DFT results

Within r2SCAN+D3, orthorhombic Na2(OH)2·H2O (space group Amm2, orthorhombic) is found to have a crystallographic density Dx of 2.08 g/cm3 and an energy relative to competing phases of 51 meV atom⁻¹.
rhombohedral LiCdF3 (space group R3c, rhombohedral) was studied in r2SCAN+D4, where its crystallographic density Dx equals 5.18 g/cm3.